Ruddlesden–Popper Sr3Fe2O5F2 was studied in PBE+U, where its formation energy equals -2.85 eV/atom.